Calculated properties

Task: estimate the rev-vdW-DF2 result for TaF adsorbed on N-terminated ε-TaN(10-11).
Answer: d(Ta_ads–N_surf), shortest 1.99 Å, shortest bond between an Ta atom of the adsorbate and an Ta atom of the surface 2.85 Å and Ta–F bond length in the adsorbate 1.90 Å